LAK on r2SCAN geometries gives an O atom (bonded to 2 Ga and 1 Zn; 2.65 Å from the defect) at an O vacancy (charge +2; the missing O was bonded to 2 Ga and 2 Zn; nearest metals Ga at 2.2 Å, Zn at 2.4 Å, Ga at 2.4 Å, Zn at 2.7 Å and Zn at 2.8 Å) in amorphous Ga-Zn oxide (Ga:Zn = 2:1) (remark: such values missed their lab check; a learned potential made the glass) an electric quadrupole coupling constant C_Q of the O-17 nucleus of 5.87 MHz.
HSE06 on r2SCAN geometries predicts that an O atom (bonded to 2 In and 2 Zn; 4.00 Å from the defect) at an O vacancy holding one H (charge -1; as H on metal; the missing O was bonded to 2 In, 1 Ga and 1 Zn; nearest metals In at 1.8 Å, In at 2.2 Å, Ga at 2.4 Å, Zn at 2.8 Å and Zn at 3.4 Å) in amorphous In-Ga-Zn oxide (In:Ga:Zn = 2:1:3) (remark: such values missed their lab check; a learned potential made the glass; it may ionize in a larger cell; metals trap two of the electrons, and in HSE06 such forms are almost never as stable as charge +1; includes a lasting rearrangement of the glass) has an electric quadrupole coupling constant C_Q of the O-17 nucleus of 3.94 MHz.
DFT (r2SCAN) predicts that an O atom (bonded to 3 In; 2.89 Å from the defect) at interstitial H (charge -1; as H on metal; nearest metals In at 1.8 Å, In at 2.6 Å, In at 2.9 Å, In at 3.0 Å and In at 3.1 Å) in amorphous In-Ga-Zn oxide (In:Ga:Zn = 10:1:1) (remark: such values missed their lab check; a learned potential made the glass; the structure isn't a minimum in HSE06; usually not the lowest form at this charge; the sign means little, as η is near 1) has an electric quadrupole coupling constant C_Q of the O-17 nucleus of -5.35 MHz and a η (EFG) of 0.98.
LAK on r2SCAN geometries gives an O atom (bonded to 2 Ga and 1 Zn at 1.84 to 1.98 Å) in amorphous Ga-Zn oxide (Ga:Zn = 1:1) (defect-free, quenched sample 6) (remark: such values missed their lab check; a learned potential made the glass) an electric quadrupole coupling constant C_Q of the O-17 nucleus of 4.84 MHz.
LAK on r2SCAN geometries gives an O atom (bonded to 3 In and 1 Ga at 1.84 to 2.57 Å) in amorphous indium gallium oxide with an atomic In:Ga ratio of 2:1 (defect-free, quenched sample 4) (remark: such values missed their lab check; a learned potential made the glass) an electric quadrupole coupling constant C_Q of the O-17 nucleus of 2.77 MHz.
DFT (r2SCAN) predicts that an O atom (bonded to 2 Ga and 1 Zn; 2.82 Å from the defect) at an O vacancy holding two H (charge 0; as two H on metals; the missing O was bonded to 3 Ga; nearest metals Ga at 1.9 Å, Ga at 2.1 Å, Ga at 2.6 Å, Ga at 3.0 Å and Ga at 3.4 Å) in amorphous gallium zinc oxide with an atomic Ga:Zn ratio of 5:1 (remark: such values missed their lab check; a learned potential made the glass; the sign means little, as η is near 1) has an electric quadrupole coupling constant C_Q of the O-17 nucleus of 5.42 MHz and a η (EFG) of 0.92.
DFT (r2SCAN) predicts that an O atom (bonded to 2 In, 1 Ga and 1 Zn; 2.73 Å from the defect) at interstitial H (charge -1; as H on metal; nearest metals Zn at 1.8 Å, In at 1.9 Å, Ga at 2.6 Å, Ga at 3.0 Å and In at 3.0 Å) in amorphous indium gallium zinc oxide with an atomic ratio of In:Ga:Zn = 3:2:1 (remark: such values missed their lab check; a learned potential made the glass; usually not the lowest form at this charge) has an electric quadrupole coupling constant C_Q of the O-17 nucleus of 2.73 MHz and a η (EFG) of 0.48.
LAK on r2SCAN geometries predicts that an O atom (bonded to 3 In; to 3 In and 1 Zn without the defect; 2.98 Å from the defect) at an O vacancy with one H 2.2 Å away (charge -1; as H on metal; the missing O was bonded to 2 In and 1 Zn; the metals nearest to the vacant site are In at 1.6 Å, In at 1.8 Å, Zn at 2.3 Å, In at 3.2 Å and In at 3.3 Å) in amorphous indium zinc oxide with an atomic In:Zn ratio of 1:1 (remark: such values missed their lab check; a learned potential made the glass; the structure isn't a minimum in HSE06; it may ionize in a larger cell; metals trap two of the electrons, and in HSE06 such forms are almost never as stable as charge +1) has an electric quadrupole coupling constant C_Q of the O-17 nucleus of 4.29 MHz.
LAK on r2SCAN geometries predicts that an O atom (bonded to 2 In and 2 Ga; to 2 In and 1 Ga without the defect; 3.42 Å from the defect) at an O vacancy holding two H (charge 0; as two H on metals; the missing O was bonded to 3 Ga; nearest metals Ga at 1.6 Å, Ga at 2.1 Å, Ga at 2.4 Å, In at 3.3 Å and Ga at 3.4 Å) in amorphous indium gallium oxide with an atomic In:Ga ratio of 1:1 (remark: such values missed their lab check; a learned potential made the glass; includes a lasting rearrangement of the glass) has an electric quadrupole coupling constant C_Q of the O-17 nucleus of 3.12 MHz.
LAK on r2SCAN geometries predicts that an O atom (bonded to 1 Ga and 2 Zn at 1.85 to 1.91 Å) in amorphous In-Ga-Zn oxide (In:Ga:Zn = 1:3:6) (defect-free, quenched sample 6) (remark: such values missed their lab check; a learned potential made the glass) has an electric quadrupole coupling constant C_Q of the O-17 nucleus of -2.98 MHz.
LAK on r2SCAN geometries predicts that an O atom (bonded to 2 In and 1 Zn at 1.95 to 2.06 Å) in amorphous In-Zn oxide (In:Zn = 1:5) (defect-free, quenched sample 3) (remark: such values missed their lab check; a learned potential made the glass) has an electric quadrupole coupling constant C_Q of the O-17 nucleus of 4.99 MHz.
LAK on r2SCAN geometries predicts that an O atom (bonded to 2 In and 1 Ga at 1.88 to 2.20 Å) in amorphous indium gallium oxide with an atomic In:Ga ratio of 1:5 (defect-free, quenched sample 6) (remark: such values missed their lab check; a learned potential made the glass) has an electric quadrupole coupling constant C_Q of the O-17 nucleus of 5.82 MHz.
DFT (r2SCAN) predicts that an O atom (bonded to 2 In and 1 Zn; 3.12 Å from the defect) at an O vacancy (charge 0; the missing O was bonded to 2 In and 2 Zn; nearest metals Zn at 1.8 Å, In at 1.9 Å, Zn at 2.1 Å, In at 2.4 Å and Ga at 3.4 Å) in amorphous indium gallium zinc oxide with an atomic ratio of In:Ga:Zn = 4:2:3 (remark: such values missed their lab check; a learned potential made the glass) has an electric quadrupole coupling constant C_Q of the O-17 nucleus of -2.90 MHz and a η (EFG) of 0.83.
LAK on r2SCAN geometries predicts that an O atom (bonded to 2 In, 1 Ga and 1 Zn at 1.87 to 2.50 Å) in amorphous indium gallium zinc oxide with an atomic ratio of In:Ga:Zn = 1:2:1 (defect-free, quenched sample 6) (remark: such values missed their lab check; a learned potential made the glass; the sign means little, as η is near 1) has an electric quadrupole coupling constant C_Q of the O-17 nucleus of -2.38 MHz.
DFT (r2SCAN) predicts that an O atom (bonded to 3 In and 1 Zn; to 3 In without the defect; 2.89 Å from the defect) at interstitial H (charge -1; as a hydroxyl; nearest metals In at 2.7 Å, In at 2.7 Å, In at 2.9 Å, In at 3.3 Å and In at 3.3 Å) in amorphous indium zinc oxide with an atomic In:Zn ratio of 5:1 (remark: such values missed their lab check; a learned potential made the glass; metals trap two of the electrons, and in HSE06 such forms are almost never as stable as charge +1; includes a lasting rearrangement of the glass) has an electric quadrupole coupling constant C_Q of the O-17 nucleus of -3.45 MHz and a η (EFG) of 0.08.
r2SCAN with semicore states predicts that an O atom (bonded to 2 In and 2 Ga at 1.91 to 2.48 Å) in amorphous indium gallium oxide with an atomic In:Ga ratio of 1:2 (defect-free, quenched sample 4) (remark: such values missed their lab check; a learned potential made the glass) has an electric quadrupole coupling constant C_Q of the O-17 nucleus of 3.33 MHz.
DFT (r2SCAN) predicts that an O atom (bonded to 2 In and 1 Ga; 3.50 Å from the defect) at an O vacancy (charge 0; the missing O was bonded to 2 In and 2 Ga; nearest metals In at 1.9 Å, Ga at 1.9 Å, Ga at 2.4 Å, In at 2.4 Å and In at 3.6 Å) in amorphous indium gallium zinc oxide with an atomic ratio of In:Ga:Zn = 2:3:1 (remark: such values missed their lab check; a learned potential made the glass) has an electric quadrupole coupling constant C_Q of the O-17 nucleus of 4.69 MHz and a η (EFG) of 0.79.
r2SCAN with semicore states gives an O atom (bonded to 2 Ga and 1 Zn at 1.82 to 1.90 Å) in amorphous In-Ga-Zn oxide (In:Ga:Zn = 1:4:1) (defect-free, quenched sample 4) (remark: such values missed their lab check; a learned potential made the glass) an electric quadrupole coupling constant C_Q of the O-17 nucleus of 5.39 MHz.
LAK on r2SCAN geometries gives an O atom (bonded to 3 In and 1 Zn; 3.48 Å from the defect) at interstitial H (charge -1; as a hydroxyl; nearest metals In at 2.5 Å, Zn at 2.5 Å, In at 2.6 Å, In at 2.7 Å and In at 3.0 Å) in amorphous indium zinc oxide with an atomic In:Zn ratio of 2:1 (remark: such values missed their lab check; a learned potential made the glass; it may ionize in a larger cell; metals trap two of the electrons, and in HSE06 such forms are almost never as stable as charge +1; the sign means little, as η is near 1) an electric quadrupole coupling constant C_Q of the O-17 nucleus of -2.62 MHz.
r2SCAN with semicore states gives an O atom (bonded to 1 In and 3 Zn at 1.90 to 2.24 Å) in amorphous In-Zn oxide (In:Zn = 1:2) (defect-free, quenched sample 7) (remark: such values missed their lab check; a learned potential made the glass) an electric quadrupole coupling constant C_Q of the O-17 nucleus of 3.57 MHz.
r2SCAN with semicore states predicts that an O atom (bonded to 4 In at 2.10 to 2.54 Å) in glassy In2O3 (defect-free, quenched sample 5) (remark: such values missed their lab check; a learned potential made the glass) has an electric quadrupole coupling constant C_Q of the O-17 nucleus of 3.32 MHz.
LAK on r2SCAN geometries gives an O atom (bonded to 1 Ga and 2 Zn at 1.82 to 1.96 Å) (the lower in coupling of 2 such) in amorphous gallium zinc oxide with an atomic Ga:Zn ratio of 1:5 (defect-free, quenched sample 7) (remark: such values missed their lab check; a learned potential made the glass) an electric quadrupole coupling constant C_Q of the O-17 nucleus of 4.57 MHz.
LAK on r2SCAN geometries gives an O atom (bonded to 3 In and 1 Zn; 2.71 Å from the defect) at an O vacancy (charge 0; the missing O was bonded to 2 In and 2 Zn; nearest metals In at 1.6 Å, In at 1.9 Å, Zn at 2.3 Å, Zn at 2.7 Å and Zn at 2.9 Å) in amorphous indium gallium zinc oxide with an atomic ratio of In:Ga:Zn = 5:1:6 (remark: such values missed their lab check; a learned potential made the glass; the sign means little, as η is near 1) an electric quadrupole coupling constant C_Q of the O-17 nucleus of 1.23 MHz.
r2SCAN with semicore states gives an O atom (bonded to 3 In and 1 Ga at 1.92 to 2.23 Å) in amorphous indium gallium oxide with an atomic In:Ga ratio of 3:1 (defect-free, quenched sample 6) (remark: such values missed their lab check; a learned potential made the glass; the sign means little, as η is near 1) an electric quadrupole coupling constant C_Q of the O-17 nucleus of 1.60 MHz.